At the r2SCAN level, WPd12Zn3 (P4/mmm) shows an interband contribution to ε2 at 3 eV of 16 and an interband contribution to ε2 at 5 eV of 5.7.